{"formula": "anatase TiO2", "sg": "I41/amd", "case": "Y on Ti's site next to interstitial H, charge +1, spin 1/2, about Cs symmetry, nucleus: Ti with 6 O at 1.82 to 2.13 Å, 2.13 Å from the atom with the most spin", "xc": "DD-PBE0 on HSE06 geometries", "remark": "a lower, rearranged state exists", "⁴⁷Ti Fermi contact term a_iso [MHz]": 2.60, "⁴⁷Ti anisotropic hyperfine coupling b (A∥ = a + 2b) [MHz]": -0.14, "CQ(⁴⁷Ti) [MHz]": 27.3, "atomic spin population (Voronoi partitioning) [electrons]": -0.020}